Computed values

Pb4SeSTe2 (space group P2/m) by PBEsol -> density ρ 8.255 g/cm³, avg. NN distance r<sub>NN</sub> 3.054 Å, average distance from Se to its 6 nearest neighbors 3.044 Å, average distance from S to its 6 nearest neighbors 3.000 Å
ordered Si<sub>0.375</sub>Ge<sub>0.625</sub> (space group P-43m) by PBE -> density ρ 4.155 g/cm³, avg. NN distance r<sub>NN</sub> 2.434 Å, lattice parameter a 5.634 Å, average distance from Ge to its 4 nearest neighbors 2.446 Å, average distance from Si to its 4 nearest neighbors 2.429 Å
HgZn<sub>2</sub>O<sub>3</sub> (space group Cm) by PBEsol -> density ρ 7.813 g/cm³, avg. NN distance r<sub>NN</sub> 1.998 Å, lattice parameter a 17.40 Å, b-axis lattice constant 3.289 Å, unit-cell parameter c 5.915 Å, conventional unit cell angle β 107.7 °
TaNbC2 (space group P4/mmm) by PBEsol -> density ρ 11.26 g/cm³, avg. NN distance r<sub>NN</sub> 2.223 Å, average distance from Ta to its 6 nearest neighbors 2.223 Å, average distance from Nb to its 6 nearest neighbors 2.223 Å
GaAlO<sub>3</sub> (space group R-3c) by PBEsol -> density ρ 5.208 g/cm³, avg. NN distance r<sub>NN</sub> 1.843 Å, lattice parameter a 4.951 Å, unit-cell parameter c 13.04 Å, average distance from Ga to its 3 nearest neighbors 1.826 Å
Ti<sub>2</sub>As<sub>2</sub>O (space group Cmcm) by PBE -> density ρ 3.711 g/cm³, avg. NN distance r<sub>NN</sub> 2.100 Å, lattice parameter a 11.05 Å, b-axis lattice constant 8.291 Å, unit-cell parameter c 5.111 Å, ⟨d<sub>NN</sub>⟩ for Ti 1.817 Å
B2NAs (space group P1) by r²SCAN+D3(BJ) -> density ρ 4.321 g/cm³, avg. NN distance r<sub>NN</sub> 1.641 Å, average distance from As to its 4 nearest neighbors 2.021 Å
Ta3WO8 (space group C2/m) by PBEsol -> density ρ 10.27 g/cm³, avg. NN distance r<sub>NN</sub> 2.001 Å, lattice parameter a 9.923 Å, b-axis lattice constant 5.626 Å, unit-cell parameter c 4.952 Å, conventional unit cell angle β 90.17 °
MgSn<sub>3</sub>Se<sub>4</sub> (space group Pm-3m) by PBE -> density ρ 5.476 g/cm³, avg. NN distance r<sub>NN</sub> 2.977 Å, lattice parameter a 5.955 Å, average distance from Sn to its 6 nearest neighbors 2.977 Å, average distance from Mg to its 6 nearest neighbors 2.977 Å
TiBiRu<sub>2</sub>O<sub>6</sub> (space group R3) by PBE -> density ρ 7.689 g/cm³, avg. NN distance r<sub>NN</sub> 2.027 Å, lattice parameter a 5.218 Å, unit-cell parameter c 15.25 Å, average distance from Bi to its 6 nearest neighbors 2.413 Å, average distance from Ti to its 6 nearest neighbors 2.012 Å
MoWO4Cl4 (space group Pm) by rev-vdW-DF2 -> density ρ 3.388 g/cm³, avg. NN distance r<sub>NN</sub> 1.979 Å, lattice parameter a 3.890 Å, b-axis lattice constant 7.952 Å, unit-cell parameter c 7.695 Å, conventional unit cell angle β 90.05 °
Be<sub>6</sub>Te<sub>5</sub>S (space group Cm) by PBEsol -> density ρ 4.860 g/cm³, avg. NN distance r<sub>NN</sub> 2.287 Å, lattice parameter a 6.715 Å, b-axis lattice constant 11.64 Å, unit-cell parameter c 6.710 Å, conventional unit cell angle β 109.3 °